Calculated properties

formula; space group; functional; result
monoclinic BiMnSe₃; P2₁/m; r2SCAN+rVV10; "absolute value of the spin moment μ_S at the Mn site (SOC included) 3.92 μB; net spin magnetic moment including spin–orbit interaction 3.98 μB per formula unit"
monoclinic Rb₂Na₂IrO₄; P2₁/c; r2SCAN; "absolute value of the spin moment μ_S at the Ir site (SOC included) 1.13 μB; absolute value of the spin moment μ_S at the O site (SOC included) 0.26 μB"
Au2RuF8; P-1; r2SCAN+rVV10; "absolute value of the spin moment μ_S at the Au site (SOC included) 0.17 μB; absolute value of the spin moment μ_S at the Ru site (SOC included) 1.41 μB"
tetragonal RhPd₄Pt₅; P4/mmm; r2SCAN; "absolute value of the spin moment μ_S at the Rh site (SOC included) 0.86 μB; absolute value of the spin moment μ_S at the Pd site (SOC included) 0.14 μB; net spin magnetic moment including spin–orbit interaction 2.26 μB per formula unit"